In experiments on SO2 (phase not stated), the density is 1.928 g/cm³ (82 K). With rev-vdW-DF2, we obtain for SO<sub>2</sub> [Aea2] a volumetric mass density of 1.99 g/cm^3 and a decomposition energy (negative if stable) of -88 meV atom⁻¹.